Calculated properties

rev-vdW-DF2 run on substitutional defect Zn_W in an unsupported 2H-WS₂ sheet one monolayer thick (remark: a lower bound, as the guest's own compounds aren't counted; not checked against measurements) finished: formation energy E_f of the neutral defect in the W-rich limit, relative to hcp Zn = 5.09 eV, formation energy E_f of the neutral defect in the S-rich limit, relative to hcp Zn = 2.60 eV
HSE06 hybrid DFT run on substitutional defect Cu_Mo in an unsupported 2H-MoTe₂ sheet one monolayer thick (remark: a lower bound, as the guest's own compounds aren't counted; not checked against measurements) finished: formation energy of the neutral defect under Mo-rich conditions, with μ_Cu referenced to fcc Cu = 3.49 eV, formation energy of the neutral defect under Te-rich conditions, with μ_Cu referenced to fcc Cu = 2.49 eV
rev-vdW-DF2 run on B-site P substitutional in a freestanding hexagonal BN sheet (remark: depends on the cell's size; a lower bound, as the guest's own compounds aren't counted; not checked against measurements) finished: zero-charge formation energy under boron-rich conditions, with phosphorus from black phosphorus = 2.95 eV, zero-charge formation energy under nitrogen-rich conditions, with phosphorus from black phosphorus = 0.40 eV
r²SCAN+rVV10 run on freestanding 1T-ZrS₂ monolayer with one O adatom (remark: the same atoms are lower as another defect; not checked against measurements) finished: E^f[D^0] with O₂(g) as the reservoir = -0.58 eV
rev-vdW-DF2 run on substitutional Ir on the Pt site in freestanding 1T-PtS₂ monolayer (remark: a lower bound, as the guest's own compounds aren't counted; not checked against measurements) finished: formation energy of the neutral defect under Pt-rich conditions, with μ_Ir referenced to fcc Ir = 0.71 eV, formation energy of the neutral defect under S-rich conditions, with μ_Ir referenced to fcc Ir = -0.28 eV
rev-vdW-DF2 run on Ga on Sn's site in free-standing monolayer 1T-SnS2 (remark: its spin or shape changed in this method; not checked against measurements) finished: neutral formation energy referenced to solid Ga and α-Sn = 1.00 eV
HSE06 hybrid DFT run on titanium ad-atom on a single freestanding sheet of 2H-phase MoS₂ (remark: not checked against measurements) finished: neutral formation energy referenced to hcp Ti = 1.77 eV
r²SCAN+rVV10 run on NH on Se's site in free-standing monolayer 1T-PtSe2 (remark: not checked against measurements) finished: formation energy when neutral (from N2 gas, H2 gas and solid Se) = 1.27 eV